Computed values

trigonal niobium nitride Nb2N (P-31m), interstitial oxygen diffusion, along the fastest axis, which lies in the (001) plane, O2 pressure of 1 bar, dilute-solution approximation, ignoring compound phases by RPBE + harmonic transition-state theory on rescaled r2SCAN geometries and vibrations (remark: not checked against measurements; beyond the dilute limit, so only a formal value) -> common logarithm of the permeability coefficient in atoms per metre per second at 100 °C 21.2, common logarithm of the permeability coefficient in atoms per metre per second at 400 °C 19.5, common logarithm of the permeability coefficient in atoms per metre per second at 800 °C 18.8
SnO2 in the amorphous state, one Kr atom by PBE0-D3(BJ) on r2SCAN+rVV10 geometries (remark: not checked against measurements; a learned potential made the glass; in some cells a lower path may be missing, or what the saddle joins is unconfirmed, or one of the path's saddles is unconfirmed, so the barrier may be too low, or the top is approximate, as no saddle converged) -> energy barrier for permeation from the gas phase to the highest saddle point on the most favourable path through the glass, median across 5 simulation cells 5.91 eV, activation energy for diffusion, from the most stable site to the top of the easiest path through the glass (median of 5 cells) 3.76 eV
c-BN, titanium at the boron position, charge 0, spin 1/2, about D2d symmetry, nucleus: B with 4 N at 1.53 to 1.58 Å, 2.61 Å from the atom with the most spin, mean of 4 alike by r2SCAN on HSE06 geometries -> CQ(¹¹B) 0.32 MHz, site spin magnetisation (Voronoi-cell integration) 0.002 electrons
CH3 adsorbed on Ti-precovered (17.9 nm⁻²) Al-terminated Al3Ti(110), 1.4 nm² surface supercell by RPBE//rev-vdW-DF2 (remark: the same calculation in rev-vdW-DF2 missed its lab check on clean surfaces; the program warned about an electronic state) -> adsorption energy (negative values indicate binding) -2.60 eV, ΔΔE_ads vs. clean surface (positive = weaker binding) -0.99 eV
Si(100)-2×1 saturated with coadsorbed OH and H (one pair per dimer, all OH on one side of the row), reaction O-H* + O-Ti(NMe2)3* → (O)2Ti(NMe2)2* + HNMe2 (later ligand exchange; following O-H* + Ti(NMe2)4 → O-Ti(NMe2)3* + HNMe2; the grafted Ti is bonded to one O of the surface), 1.18 nm² surface cell by r2SCAN+rVV10 (remark: may be largely strain) -> zero-point correction to the reaction energy to the separated products 0.03 eV
wurtzite AlN (P63mc), nitrogen vacancy complexed with zinc at the aluminum position, charge +1, spin 1/2, about Cs symmetry, nucleus: Al with 3 N at 1.84 to 1.85 Å, with the most spin, mean of 2 alike by DD-PBE0 on HSE06 geometries (remark: the isotropic part lacks core polarization) -> ²⁷Al isotropic hyperfine coupling constant 70.5 MHz, b(²⁷Al) = (A∥ − A_iso)/2 13.9 MHz
Q³ α-cristobalite SiO2(101) surface (4.9 SiOH nm⁻²), band of the torsion of OH bonded to Si (one mode per cell) at the reacting site before the step O-MoCl4* + BEt3 → O-MoEtCl3* + BEt2Cl (earlier: MoCl5 binds at O-H and loses Cl as HCl), 1.6 nm² supercell by PBEsol (remark: such values missed their lab check in r2SCAN+rVV10) -> harmonic wavenumber 552 cm-1
monoclinic Al7BN8 (Cm), ruthenium interstitial, atomically ordered alloy, each species in equilibrium with its pure elemental phase by HSE06 (remark: a lower state may be missing; a hybrid suits this metal reservoir poorly; not checked against measurements) -> defect formation energy of the -2 charge state for EF at the valence band edge 12.22 eV